Computed values

At the BLYP level, Pt3Pd (I4/mmm) shows a density of states within about 0.2 eV of the Fermi energy of 1.833 states/eV per atom and an average v_F of 3.075 10⁵ m/s.